First-principles data

Q: What does r²SCAN give for MnPt5Ni6 (P4/mmm, #123) ((001)-plane biaxial strain: +2%)?
A: The calculated bandgap is 0.00 eV.

Task: estimate the GGA-PBE result for MnSbSe2I (C2/m, #12) (ferromagnetic (001) sheets with alternating magnetization).
Answer: density 5.517 g/cm³ and average distance from each atom to its closest neighbor 2.696 Å

Q: What does PET-OMat-S (machine-learned potential) give for Hg5SSe3Te (Imm2, #44)?
A: The frequency of the lowest Γ-point optical mode (negative values denote imaginary frequencies) is 16.27 cm⁻¹.

Task: estimate the Buckingham (force field) result for TiO2 (P6_222, #180).
Answer: energy relative to the P3121 phase 0.00 meV per atom

Q: What does GGA-PBE give for TiVO4 (Cm) (+1.2% biaxial strain in the (010) plane)?
A: The first-shell V bond distance (max.) is 2.157 Å and the ε⊥ (normal to the (010) plane) is -0.928 %.

Task: estimate the GGA-PBE result for Sc2GaN3 (I4/mmm, #139) (at the lattice parameters of Sc2AlN3).
Answer: calculated min. direct gap 0.454 eV

Task: estimate the PET-MAD-S 1.6+D3(BJ) (machine-learned potential) result for Al4PAs2Sb (Cm).
Answer: volume per atom 23.5 A^3/atom

Q: What does PET-MAD-S 1.6+D3(BJ) (machine-learned potential) give for an isolated sheet of Cd2PCl (ΔL/L0 = +2.4% along the in-plane direction orthogonal to a shortest lattice vector, other dimensions clamped)?
A: The E(ε) − E(0) is 3.440 meV per atom and the uniaxial stress as force per unit width (positive for tension) is 1.160 N/m.